{"compound": "tetragonal LuLiO2", "space_group": "I4_1/amd, #141", "method": "PBE", "computed bandgap [eV]": 3.84}
{"compound": "ZB indium monophosphide", "system": "under 3 GPa", "method": "PW91", "harmonic average of the effective mass of holes over crystal directions [mₑ]": 0.145, "expt.": "InP (zincblende, F-43m) at ambient pressure: hole mass 0.6 m_e"}